Calculations on In3Al3P3SbAs2 (Pm) with PBE+D3(BJ) (remark: doubtful: it includes the strain energy of another functional's geometry) yield a mixing energy relative to InAlPAs and InAlPSb in the Pmm2 structure of 5.997 meV/atom.